- delta-Al₃Ni₂, +0.75% [0001]/[112̄0] shear strain: DFT-PBEsol (remark: without LO-TO splitting) ω_max(Γ) 385 cm^-1
- HfMg₃O₈Zn₃ (space group C2/m, no. 12): DFT-PBEsol (remark: without LO-TO splitting) ω_max(Γ) 653 cm^-1
- GdGa3O6 (space group R3), +1.2% uniaxial strain along [0001]: PET-OMat-S (machine-learned potential) (remark: without LO-TO splitting) ω_max(Γ) 626 cm^-1
- ordered ZnS₀.₅Te₀.₅ (space group P3m1, no. 156), (112̄0) biaxial strain, ε = -2.4%: DFT-HSE06 (remark: without LO-TO splitting) ω_max(Γ) 341 cm^-1
- Ag₂CuGeS₄ (space group I4̄, no. 82): PET-OMat-S (machine-learned potential) (remark: without LO-TO splitting) ω_max(Γ) 335 cm^-1
- HfIn₃Ti₆V₂ (space group Cmmm, no. 65): DFT-PBEsol (remark: without LO-TO splitting) ω_max(Γ) 260 cm^-1
- Al₂GaSb₃ (space group I4̄m2, no. 119): PET-OMat-S (machine-learned potential) (remark: without LO-TO splitting) ω_max(Γ) 329 cm^-1
- Ca2Bi2O7 (space group C2/m): DFT-r2SCAN (remark: without LO-TO splitting) ω_max(Γ) 734 cm^-1